Computed values

- amorphous Ta2O5 with 4.7 OH per nm², reaction C2H3O2* + H2O → AcOH + OH* at a full inhibitor layer of acetic acid (bound by AcOH + OH* → C2H3O2* + H2O; 3.9 per nm²), 1.27 nm² cell: HSE06-D3(BJ)//r2SCAN+rVV10 (remark: r2SCAN+rVV10 missed its lab check on layers' densities and losses; includes a rearrangement of the surface; one patch of a glass that a learned potential made; the reference surface relaxed to a lower form; the slab has a lower form) activation energy from the adsorbed state 0.21 eV
- amorphous In-Ga-Zn oxide (In:Ga:Zn = 1:4:1), In atom (with a share of the trapped electrons; neighbours O at 2.03, 2.21, 2.52 and 2.55 Å; nearest metal Ga at 2.59 Å; 2.82 Å from the defect) at an O vacancy holding one H (charge -1; as H on metal; the missing O was bonded to 3 Ga; nearest metals Ga at 1.8 Å, Ga at 2.0 Å, Ga at 2.3 Å, In at 2.8 Å and Ga at 2.9 Å): LAK ΔSCF on r2SCAN geometries (remark: not checked against measurements; a learned potential made the glass; metals trap two of the electrons, and in HSE06 such forms are almost never as stable as charge +1; includes a lasting rearrangement of the glass; without the cell's charged background, about 0.2 eV higher per unit of positive charge) In 3d chemical shift in binding energy, referenced to the average of all In sites in the defect-free film 0.12 eV
- In-Ga-O in the amorphous phase (In:Ga at. ratio 1:5), Ga atom (neighbours O at 1.94, 1.96, 1.99 and 1.99 Å; H at 1.60 Å; nearest metal Ga at 2.96 Å; 1.6 Å from the defect) at interstitial H (charge -1; as H on metal; nearest metals Ga at 1.6 Å, In at 2.5 Å, Ga at 3.0 Å, Ga at 3.2 Å and Ga at 3.5 Å): r2SCAN ΔSCF (remark: not checked against measurements; a learned potential made the glass; usually not the lowest form at this charge; without the cell's charged background, about 0.2 eV higher per unit of positive charge) Ga 2p chemical shift in binding energy, referenced to the average of all Ga sites in the defect-free film -0.55 eV
- gaseous Ge(NEt2)2: PBE0-D3(BJ) molecular dipole 1.23 D, HOMO eigenvalue -5.76 eV, calculated energy difference between the LUMO and the HOMO 4.80 eV, ZPVE 731.3 kJ/mol, S°(298 K) 515 J/(mol K), calculated harmonic wavenumber of the strongest IR absorption band 3123 cm-1
- vapor-phase elimination of atomic F from CoF2(OH) to give CoF(OH): CCSD(T)//ωB97X-D3(BJ) (remark: not checked against measurements) bond dissociation energy (BDE) at 0 K 3.34 eV
- zinc-blende SiGe, P-for-Ge substitution complexed with a Si vacancy (PGe–VSi), an ordered alloy, charge -1, spin 1, about C3v symmetry, nucleus: P with 3 Si at 2.30 Å, part of the defect, 3.72 Å from the atom with the most spin: hybrid DFT (HSE06) (remark: the ground state is unsure; the isotropic part lacks core polarization) isotropic hfcc a(³¹P) -10.7 MHz, anisotropic part of the ³¹P hyperfine tensor, (A∥ − a_iso)/2 0.02 MHz
- the gas-phase dissociative ionization e⁻ + MoO2H2 → Mo(O)H2 + O⁺ + 2 e⁻: B2GP-PLYP-D3(BJ)//ωB97X-D3(BJ) (remark: not checked against measurements) thermodynamic threshold (T = 0 K) 20.46 eV
- bare (0001) face of ruthenium, HfCl4 adsorbed on a full inhibitor layer of trimethoxy(propyl)silane (bound by Si(nPr)(OMe)3 → SiC6H15O3* + ½ H2; 1.9 per nm²), 1.57 nm² surface unit cell: r2SCAN+rVV10 closest approach of the molecule's Hf to any inhibitor O atom 2.24 angstrom, height of the precursor's Hf relative to the undisturbed layer's topmost non-H atom 0.5 angstrom, adsorbate net charge from Bader analysis -0.12 e
- In-Ga-Zn oxide (amorphous, 3:1:1 metal atomic ratio), 98 O atoms, defect-free quenched configuration #2: DFT (r2SCAN) (remark: not checked against measurements; a learned potential made the glass) initial-state σ(ΔEB) of O 1s across atoms 0.34 eV, min. O 1s ΔEB (initial state, vs. mean) -0.92 eV, largest positive deviation of the initial-state O 1s core-electron binding energy (CEBE) from its mean over the atoms 0.88 eV
- gaseous SnCl3(NiPr2)⁺, doublet, cation of: trichloro(diisopropylamido)tin: ωB97X-D3(BJ) (remark: the ion is at best metastable) ZPE 5.437 eV
- hexagonal La2O3 (space group P-3m1), Mn-for-La substitution (MnLa), spin magnetic moments of 3 and 4 μB in charge states +1 and 0, respectively, metastable in charge state +1: DD-r2SCAN (remark: one charge is never the lowest (negative U); may be a broken-symmetry spin state; the host also self-traps holes; from an extrapolated curve; such barriers missed their lab check, and real ones can be far lower) hole capture barrier Eb (classical, CCD, initial charge state q = 0) 0.01 eV
- gas-phase reaction Ge(CF3)Cl3 → GeCl3 + CF3: a collision-limit estimate on r2SCAN-D4//PBE0-D3(BJ) (remark: not checked against measurements) log10 of an upper bound on the high-pressure rate constant in s⁻¹ at 200 °C -8.6, log10 of an upper bound on the high-pressure rate constant in s⁻¹ at 300 °C -3.7, log10 of an upper bound on the high-pressure rate constant in s⁻¹ at 400 °C -0.2